DFT results

Compound	Symmetry	Theory	Remark	ω<sub>max</sub>(Γ) [cm⁻¹]
trigonal Al<sub>6</sub>AsP<sub>2</sub>Sb<sub>3</sub>	P3m1, no. 156	SevenNet-l3i5 (machine-learned potential)	without LO-TO splitting	398
monoclinic Ag<sub>2</sub>STe<sub>2</sub>	C2/m, no. 12	PET-OMat-S (machine-learned potential)	without LO-TO splitting	294